{"compound": "amorphous indium gallium zinc oxide with an atomic ratio of In:Ga:Zn = 2:1:3", "system": "In atom (bonded to 6 O; 3.88 Å from the defect) at an O vacancy holding one H (charge +1; as H on metal; the missing O was bonded to 1 In, 1 Ga and 2 Zn; nearest metals Ga at 1.8 Å, Zn at 2.0 Å, Zn at 2.4 Å, In at 2.6 Å and Zn at 3.5 Å)", "method": "LAK on r2SCAN geometries", "remark": "such values missed their lab check, which had only other elements; a learned potential made the glass; the sign means little, as η is near 1", "quadrupole coupling C_Q of ¹¹⁵In [MHz]": 225}